Within ωB97M-V/SMD//B3LYP-D4, the aqueous cleavage of the Si-O bond of Si(OH)2F-OSi(OH)3 (a cluster model of SiO2) by F⁻ (no further explicit waters, etchant at 1 mol/L, associative path) (remark: this method missed its lab check; with so few waters the separated reactants lie too high, so the etchant seems too reactive) is found to have a Gibbs energy of the reactant complex relative to the separated reactants (25 °C) of -68.3 kJ/mol, a Gibbs energy of the first transition state relative to the separated reactants (Si-F forms, 25 °C) of -58.6 kJ/mol, a Gibbs energy of the intermediate relative to the separated reactants (adduct, 25 °C) of -81.7 kJ/mol, a Gibbs energy of the second transition state relative to the separated reactants (Si-O breaks and H transfer, 25 °C) of -13.9 kJ/mol and a Gibbs energy of the product complex relative to the separated reactants (25 °C) of -49.4 kJ/mol. Within ωB97M-V/SMD//B3LYP-D4, the aqueous cleavage of the Zr-O bond of Zr(OH)F2-OZr(OH)3 (a cluster model of ZrO2) by HCl (3 further explicit waters, etchant at 1 mol/L, its parts already together, a path on which the metal first binds the new group) (remark: this method missed its lab check; includes the metal's uptake of water; the metal may hold too few waters; forms with a further bridge, which can be much lower, were left out) is found to have a Gibbs energy of the reactant complex relative to the separated reactants (25 °C) of -107.6 kJ/mol, a Gibbs energy of the first transition state relative to the separated reactants (Zr-Cl forms, 25 °C) of -92.3 kJ/mol, a Gibbs energy of the intermediate relative to the separated reactants (with the bond whole and a new group other than water on the metal, 25 °C) of -134.3 kJ/mol, a Gibbs energy of the second transition state relative to the separated reactants (Zr-O breaks, 25 °C) of -82.0 kJ/mol and a Gibbs energy of the product complex relative to the separated reactants (25 °C) of -94.1 kJ/mol. Within r2SCAN-D4/SMD//B3LYP-D4, Si–N bond rupture upon H3PO4 attack on the silicon nitride model compound SiF3-N(SiH3)2 in aqueous media (1 further explicit water, etchant at 1 mol/L, associative path) (remark: this method missed its lab check) is found to have a Gibbs energy of the reactant complex relative to the separated reactants (25 °C) of 26.1 kJ/mol, a Gibbs energy of the first transition state relative to the separated reactants (Si-O forms, 25 °C) of 29.8 kJ/mol, a Gibbs energy of the first intermediate relative to the separated reactants (adduct, 25 °C) of 13.4 kJ/mol, a Gibbs energy of the second transition state relative to the separated reactants (H transfer, 25 °C) of 32.2 kJ/mol, a Gibbs energy of the second intermediate relative to the separated reactants (adduct, 25 °C) of 11.9 kJ/mol and a Gibbs energy of the third transition state relative to the separated reactants (Si-N breaks, 25 °C) of 23.1 kJ/mol. Within r2SCAN-D4/SMD//B3LYP-D4, the Si–O bond cleavage of SiH(CH3)2–OSiH3 by H3PO4 in aqueous solution (cluster model of a silylated oxide or low-k dielectric film) (3 more waters included explicitly, 1 mol dm⁻³ etchant, proceeds directly with no adduct) (remark: this method missed its lab check) is found to have a Gibbs energy of the reactant complex relative to the separated reactants (25 °C) of 21.2 kJ/mol, a Gibbs energy of the transition state relative to the separated reactants (Si-O forms, Si-O breaks and 2 H transfers, 25 °C) of 87.1 kJ/mol and a Gibbs energy of the product complex relative to the separated reactants (25 °C) of 15.5 kJ/mol.